At the r²SCAN+rVV10 on rescaled rev-vdW-DF2 geometries level, subsurface O interstitial in Ru(10-11) (the most weakly bound atom of an adsorbed layer of 10.6 O atoms/nm² (7 per cell), with the others left on the surface, most stable site 2.15 to 4.3 Å deep) (remark: the same calculation in rev-vdW-DF2 missed its lab check on pure metals) shows an E − E(O on surface) of 2.85 eV.